First-principles data

When Mg2SnTiO6 (P4mm, no. 99) is calculated with r2SCAN (remark: doubtful: it includes the strain energy of another functional's geometry), the ΔEf is -2.5 eV/atom. We ran PW91 on Hg2MoO4 (I4/mmm, no. 139) (remark: doubtful: it includes the strain energy of another functional's geometry) and found that its ΔEf is -1.0 eV/atom. When KIn2Ga (F-43m, no. 216) is calculated with rVV10, the ΔEf is 0.0 eV/atom. We ran LDA on TiNb2Si6 (C222, no. 21) and found that its ΔEf is -0.7 eV/atom. When Ga3PAs2 (Cm, no. 8) is calculated with PET-OMat-S (machine-learned potential), the ΔEf is -0.4 eV/atom. We ran PBEsol on MgCr4S6 (R-3, no. 148) and found that its ΔEf is -0.8 eV/atom. We ran LDA on In4Te2SeS (Cm) (remark: doubtful: it includes the strain energy of another functional's geometry) and found that its ΔEf is -0.4 eV/atom. When MgCdZn2Te4 (P-4m2, no. 115) is calculated with MACE-MPA-0 (machine-learned potential), the ΔEf is -0.6 eV/atom. When MoWSSe3 (P3m1, no. 156) is calculated with LAK (remark: doubtful: it includes the strain energy of another functional's geometry), the ΔEf is -0.6 eV/atom. We ran RPBE+D3 on InAg7Se4 (C2/m, no. 12) (remark: doubtful: it includes the strain energy of another functional's geometry) and found that its ΔEf is 0.0 eV/atom. When ZrVCo (Amm2, no. 38) is calculated with PBE, the ΔEf is -0.2 eV/atom. When V2NbN3 (P-3m1, no. 164) is calculated with PBEsol, the ΔEf is -1.2 eV/atom. When Ge2InSbS5 (R3m, no. 160) is calculated with revTPSS (remark: doubtful: it includes the strain energy of another functional's geometry), the ΔEf is -0.3 eV/atom. We ran r2SCAN on ordered CdSe0.5Te0.5 (R-3m, no. 166) (remark: doubtful: it includes the strain energy of another functional's geometry) and found that its ΔEf is -0.5 eV/atom. We ran PBE on CoGe2 (Cmce, no. 64) and found that its ΔEf is -0.1 eV/atom. When pyrochlore Bi2Sn2O7 is calculated with PBEsol, the ΔEf is -1.5 eV/atom.